orthorhombic Se2 Si1 Sn1 in Pmc2$_{1}$, #26, (012) face by r²SCAN+rVV10 => surface energy γ 0.41 J m⁻²
monoclinic Ba3 O9 Ru2 Sr1 in C2/c, #15, (11$\bar{1}$) face by r²SCAN+rVV10 (remark: may be polar) => surface energy γ 1.14 J m⁻²
orthorhombic Fe6 Ga6 Li1 in Immm, #71, (101) face by r2SCAN => surface energy γ 1.58 J m⁻²
tetragonal Be2 Hf2 Tl1 in P4/mbm, #127, (100) face by r2SCAN => surface energy γ 2.13 J m⁻²
LaIn3I6 in P21/c, (11-3) surface by r²SCAN+rVV10 => surface energy γ 0.20 J m⁻²
Ti3Pt in Pm-3n, (321) surface by r2SCAN => surface energy γ 2.22 J m⁻²
tetragonal Pd1 Sn3 Sr1 in I4mm, #107, (100) face by r2SCAN => surface energy γ 0.59 J m⁻²
Ce3GeTe2 in C2/m, (131) surface by r2SCAN => surface energy γ 0.56 J m⁻²
cubic Al1 Ru16 Si15 in Fm$\bar{3}$m, #225, (211) face by r2SCAN => surface energy γ 2.17 J m⁻²
monoclinic O6 Si2 Zr1 in C2/c, #15, (110) face by r2SCAN => surface energy γ 0.96 J m⁻²
Ni8ZnSi2 in C2/m, (010) surface, no spin by r2SCAN => surface energy γ 2.20 J m⁻²
Ag16Ga8AlB7Se32 in I-4, (103) surface by r2SCAN (remark: perhaps lowered by a distortion) => surface energy γ 0.55 J m⁻²
tetragonal C1 N4 Ti8 in P$\bar{4}$m2, #115, (201) face by r2SCAN => surface energy γ 2.28 J m⁻²
monoclinic Mn1 O8 Sn2 Sr2 in C2/m, #12, (110) face by r²SCAN+U => surface energy γ 1.09 J m⁻²
V3C in P6322, (30-31) surface by r2SCAN => surface energy γ 3.01 J m⁻²
CaAcIn in P63/mmc, (11-24) surface by r2SCAN => surface energy γ 0.84 J m⁻²
Ba2ZnSb2 in Ibam, (130) surface by r²SCAN+rVV10 => surface energy γ 0.56 J m⁻²
tetragonal Ag2 Cu1 P1 Te4 in I$\bar{4}$, #82, (112) face by r²SCAN+rVV10 => surface energy γ 0.44 J m⁻²
tetragonal Ca3 Pt4 Y1 in I4/mmm, #139, (103) face by r2SCAN => surface energy γ 1.02 J m⁻²
C49 hafnium digermanide, (010) face by r2SCAN => surface energy γ 1.31 J m⁻²
TaWB in Cmcm, (010) surface by r2SCAN => surface energy γ 3.46 J m⁻²
orthorhombic Ga4 Ni1 Tb1 in Cmcm, #63, (130) face, without spin polarization by r2SCAN => surface energy γ 1.21 J m⁻²
CdZn2S3 in Cmc21, (010) surface by r²SCAN+rVV10 => surface energy γ 0.60 J m⁻²
cubic W1 Zn3 in Pm$\bar{3}$m, #221, (100) face by r2SCAN => surface energy γ 2.13 J m⁻²
orthorhombic Ca1 O6 Sn1 Ti2 in Pmc2$_{1}$, #26, (011) face by r2SCAN => surface energy γ 0.82 J m⁻²
BiGeTe3 in P-31m, (0001) surface by r²SCAN+rVV10 => surface energy γ 0.14 J m⁻²
LiRu3Al4 in Pmmm, (010) surface by LDA => surface energy γ 2.05 J m⁻²
rhombohedral Cd1 In2 O6 Sn1 in R3, #146, (01$\bar{1}$2) face by r2SCAN => surface energy γ 1.28 J m⁻²
triclinic Ga2 Ge1 O5 in P$\bar{1}$, #2, (010) face by r2SCAN => surface energy γ 0.92 J m⁻²
rhombohedral La2 P1 Te1 in R$\bar{3}$m, #166, (10$\bar{1}$7) face by r2SCAN => surface energy γ 0.77 J m⁻²
orthorhombic Nb6 Si5 in Ibam, #72, (001) face by r2SCAN => surface energy γ 2.04 J m⁻²
tetragonal Ge1 La2 Ni4 Sb3 in P$\bar{4}$m2, #115, (112) face, without spin polarization by r2SCAN => surface energy γ 1.01 J m⁻²